DFT results

With optB88-vdW//rev-vdW-DF2, we obtain for *SiHN(C(CH3)(NCH3))(CH3) → *Me-amd + *SiH over Cu(111) (Me-amd: N,N'-dimethylacetamidinate) (remark: the same calculation in rev-vdW-DF2 missed its lab check) an activation energy (Ea) relative to the adsorbed reactant state of 0.48 eV. With optB88-vdW//rev-vdW-DF2, we obtain for the surface reaction cyclo[CH2CH2CHCHCH2CHCHCH](ads) → cyclo[CCH2CH2CHCHCHCH2CH](ads) + H(ads) on IrAl(110) with mixed Al/Ir termination (remark: the same calculation in rev-vdW-DF2 missed its lab check) an activation energy (Ea) relative to the adsorbed reactant state of 0.59 eV. With RPBE//rev-vdW-DF2, we obtain for the reaction Rh(acac)(CO)* → Rh(acac)* + CO* on Al/Rh-terminated RhAl(110) (acac: acetylacetonate) (remark: an earlier saddle may be higher) an activation energy (Ea) relative to the adsorbed reactant state of 0.74 eV. Calculations on the elementary step Mo(CH2CHCH2)* + * → Mo* + CH2CHCH2* on Mo(321) with optB88-vdW//rev-vdW-DF2 (remark: the same calculation in rev-vdW-DF2 missed its lab check; the barrier may be too low, as DFT didn't follow the whole path) yield an activation energy (Ea) relative to the adsorbed reactant state of 0.63 eV. With rev-vdW-DF2, we obtain for the reaction CHCCHC* → 2 CHC* on Ru(10-11) (remark: this method missed its lab check) an activation energy (Ea) relative to the adsorbed reactant state of 0.92 eV. With r2SCAN+rVV10//rev-vdW-DF2, we obtain for the elementary step *CuH → *Cu + *H on the Al-terminated (001) surface of θ-phase CuAl2 (remark: the same calculation in rev-vdW-DF2 missed its lab check; the surface itself rearranges) an activation energy (Ea) relative to the adsorbed reactant state of 0.17 eV. With r2SCAN+rVV10//rev-vdW-DF2, we obtain for the reaction Mo(C6H6)* → Mo(cyclo[CCHCHCHCHCH])* + H* on Mo/N-terminated β-Mo2N(001) (remark: the same calculation in rev-vdW-DF2 missed its lab check) an activation energy (Ea) relative to the adsorbed reactant state of 0.78 eV. With rev-vdW-DF2, we obtain for *MoO(OH) → *MoO + *OH on the Si-terminated (110) facet of Mo3Si (remark: this method missed its lab check) an activation energy (Ea) relative to the adsorbed reactant state of 0.83 eV. With r2SCAN+rVV10//rev-vdW-DF2, we obtain for the reaction CH3N(CH3)CCH* → N(CH3)2* + CHC* on Al/Ni-terminated NiAl(110) (remark: the same calculation in rev-vdW-DF2 missed its lab check) an activation energy (Ea) relative to the adsorbed reactant state of 0.78 eV and an apparent activation energy relative to the gas-phase reactant of -1.95 eV. Calculations on the reaction SiFN(CH3)2* → SiN(CH3)2* + F* on Si-terminated C49-TiSi2(021) (axes a < c < b) with RPBE//rev-vdW-DF2 yield an activation energy (Ea) relative to the adsorbed reactant state of 0.67 eV. Calculations on the elementary step chain-C6* → CCCCC* + C* on Al3Ta(110) (Al termination) (chain-C6: a chain of bare carbon atoms) with r2SCAN+rVV10//rev-vdW-DF2 (remark: the same calculation in rev-vdW-DF2 missed its lab check) yield an activation energy (Ea) relative to the adsorbed reactant state of 1.49 eV. With optB88-vdW//rev-vdW-DF2, we obtain for Cl scission step SiClOC(CH3)(CHC(CH3)(O))* → SiOC(CH3)(CHC(CH3)(O))* + Cl* on the Si termination of CoSi2(111) (remark: the same calculation in rev-vdW-DF2 missed its lab check) an activation energy (Ea) relative to the adsorbed reactant state of 1.02 eV. With rev-vdW-DF2, we obtain for Ta(NH3)F3* → Ta(NH3)F2* + F* on the N-terminated ε-TaN(10-11) surface (remark: this method missed its lab check; the barrier may be too low, as DFT didn't follow the whole path) an activation energy (Ea) relative to the adsorbed reactant state of 0.25 eV. With optB88-vdW//rev-vdW-DF2, we obtain for the reaction C2H2* → 2 CH* on Si/Ti-terminated Ti5Si3(0001) (remark: the same calculation in rev-vdW-DF2 missed its lab check; the program warned about an electronic state; the saddle has no imaginary mode on a rigid slab; the barrier may be too low, as DFT didn't follow the whole path) an activation energy (Ea) relative to the adsorbed reactant state of 1.79 eV. With RPBE//rev-vdW-DF2, we obtain for BN* → B* + N* on Ir(211) (remark: the barrier may be too low, as DFT didn't follow the whole path) an activation energy (Ea) relative to the adsorbed reactant state of 1.23 eV. With r2SCAN+rVV10//rev-vdW-DF2, we obtain for the reaction Rh(acac)(CO)2* → Rh(CH3C(O)CHC(CH2)O)(CO)2* + H* on Rh(111) precovered with 23.5 B per nm² (1.57 nm² cell, acac: acetylacetonate) (remark: the same calculation in rev-vdW-DF2 missed its lab check on clean surfaces' barriers; the surface itself rearranges; the layer has a lower arrangement that the search missed; the barrier may be too high, as the path starts above the reactants' lowest state; the search may have missed a lower arrangement of the layer; the slab's lower magnetic state isn't used) an activation energy (Ea) relative to the adsorbed reactant state of 2.41 eV. With RPBE//rev-vdW-DF2, we obtain for the reaction CH3C(CH3)NCCH* → CH3C(CH2)NCCH* + H* on Co/Si-terminated CoSi(100) an activation energy (Ea) relative to the adsorbed reactant state of 0.88 eV and an apparent activation energy relative to the gas-phase reactant of -0.50 eV. Calculations on the reaction SiF2* → SiF* + F* on Si-terminated Mo5Si3(110) with RPBE//rev-vdW-DF2 yield an activation energy (Ea) relative to the adsorbed reactant state of 1.04 eV and an apparent activation energy relative to the gas-phase reactant of -0.71 eV. With optB88-vdW//rev-vdW-DF2, we obtain for the reaction RuO2* → RuO* + O* on Al-terminated RuAl(100) (remark: the same calculation in rev-vdW-DF2 missed its lab check; an earlier saddle may be higher; only an estimate, as no saddle converged) an activation energy (Ea) relative to the adsorbed reactant state of 0.47 eV and an apparent activation energy relative to the gas-phase reactant of -5.97 eV. With r2SCAN+rVV10//rev-vdW-DF2, we obtain for C2H5(a) → CH3CH(a) + H(a) on TiN(100)-N/Ti (remark: the same calculation in rev-vdW-DF2 missed its lab check) an activation energy (Ea) relative to the adsorbed reactant state of 2.10 eV. Calculations on the reaction CoCp(CO)2* → Co(cyclo[CCHCHCHCH])(CO)2* + H* on Co(0001) with rev-vdW-DF2 (remark: this method missed its lab check; a lower path, on which other bonds change too, may exist) yield an activation energy (Ea) relative to the adsorbed reactant state of 0.84 eV and an apparent activation energy relative to the gas-phase reactant of -1.73 eV. With rev-vdW-DF2, we obtain for the reaction SiH* → H* + Si* on Sc/Si-terminated ScSi(010) (axes c < a < b) (remark: this method missed its lab check; the program warned about an electronic state) an activation energy (Ea) relative to the adsorbed reactant state of 0.40 eV. Calculations on the reaction SiBr2I2* → SiBrI2* + Br* on Si-terminated TiSi(210) (axes b < c < a) with r2SCAN+rVV10//rev-vdW-DF2 (remark: the same calculation in rev-vdW-DF2 missed its lab check; an adsorbate has partly split; an earlier saddle may be higher; it probably has a faster way to split; the saddle is mainly another motion than the bond's breaking) yield an activation energy (Ea) relative to the adsorbed reactant state of 0.15 eV. Calculations on the reaction CH3CH2CH3* → CH3CH2CH2* + H* on Si-terminated tetragonal WSi2(112) with RPBE//rev-vdW-DF2 (remark: the reactant is unbound in this method, so this means little) yield an activation energy (Ea) relative to the adsorbed reactant state of 1.62 eV. With r2SCAN+rVV10//rev-vdW-DF2, we obtain for BH* → B* + H* on W(110) (remark: the same calculation in rev-vdW-DF2 missed its lab check) an activation energy (Ea) relative to the adsorbed reactant state of 0.42 eV. With r2SCAN+rVV10//rev-vdW-DF2, we obtain for the reaction NiO(Me-amd)* → Ni(Me-amd)* + O* on Ni(111) (Me-amd: N,N'-dimethylacetamidinate) (remark: the same calculation in rev-vdW-DF2 missed its lab check) an activation energy (Ea) relative to the adsorbed reactant state of 0.42 eV. With optB88-vdW//rev-vdW-DF2, we obtain for *CH3NH2 → *CH3 + *NH2 on the Si-terminated (10-12) facet of NbSi2 (remark: the same calculation in rev-vdW-DF2 missed its lab check; the surface itself rearranges) an activation energy (Ea) relative to the adsorbed reactant state of 1.64 eV. Calculations on the reaction SiHF3* → SiF3* + H* on Si-terminated MnP-type RhSi(011) (axes b < a < c) with RPBE//rev-vdW-DF2 (remark: the saddle is mainly another motion than the bond's breaking; the reactant is unbound in this method, so this means little) yield an activation energy (Ea) relative to the adsorbed reactant state of 0.19 eV. With RPBE//rev-vdW-DF2, we obtain for the reaction AlH(MeCp)* → Al(MeCp)* + H* on Al/Sc-terminated Al3Sc(111) an activation energy (Ea) relative to the adsorbed reactant state of 0.23 eV.